First-principles data

amorphous InGaZnO4 of low density (5.53 g/cm³), Ga atom (bonded to 4 O; 2.61 Å from the defect) at an O vacancy (charge +2; the missing O was bonded to 1 In, 1 Ga and 1 Zn; nearest metals Ga at 2.0 Å, Zn at 2.1 Å, In at 2.3 Å, Ga at 2.6 Å and Ga at 3.3 Å) by r2SCAN (remark: not checked against measurements; a learned potential made the glass; includes a lasting rearrangement of the glass; without the cell's charged background, about 0.2 eV higher per unit of positive charge; with the core hole its sign may differ) -> Ga 1s BE shift (initial state only) vs. mean Ga BE of the defect-free film 0.32 eV, initial-state contribution to the Ga 1s binding energy shift, referenced to the same atom with no defect present -0.15 eV